We ran r2SCAN on N on O's site in amorphous InGaZnO4 (cooled at 3 K/ps) (at an O site originally bonded to Zn at 1.97 Å, In at 2.10 Å, In at 2.27 Å, In at 2.45 Å) (remark: a learned potential made the glass; not checked against measurements, and a related check on crystals missed; one site in one model) and found that its reaction energy of filling the O vacancy (negative if favourable) (from ½N2, charge 0 when empty and -1 when filled, Fermi level at the conduction band minimum) is 0.63 eV and its reaction energy of filling the O vacancy (negative if favourable) (from ½N2, charge +2 when empty and -1 when filled, Fermi level at the conduction band minimum) is 1.07 eV.